1. zinc-blende SiGe [F-43m, #216], nitrogen substituting for silicon (N_Si), chemically ordered alloy, defect charge 0, total spin 1/2, approximate point group T_d: PBEsol on HSE06 geometries net spin on all the Ge atoms 0.55 electrons, net spin on all the N atoms 0.09 electrons, net spin on all the Si atoms 0.36 electrons
2. tetragonal GeO2, oxygen monovacancy (V_O), net charge +1, spin state S = 1/2, defect symmetry ~C2v: r2SCAN on HSE06 geometries (remark: this charge is never the stable one) net spin on all the Ge atoms 0.54 electrons, net spin on all the O atoms 0.46 electrons